crystal; space group; case; method; remark; electron affinity (EA) [eV]
AlBCO; P3m1; sheet, 2 layers; LDA; doubtful; 3.40